First-principles data

Meep, on r²SCAN gives tetragonal Ta9WRe3Ru2 (I4mm, No. 107) a 248 nm extinction ratio as a wire-grid polarizer of 36.0 dB and a transmittance of the wire-grid polariser at a wavelength of 248 nm of 47 %.